- interstitial H near the Si3N4/Si(001) interface, 2.1 Å from interface 1 into the Si, q = +1: bonded to 1 Si, q = -1: bonded to 1 Si: HISS (remark: one site in one model; one charge is only metastable; the same calculation in HSE06 missed its lab check) (0/-1) charge transition level above the Si VBM 1.62 eV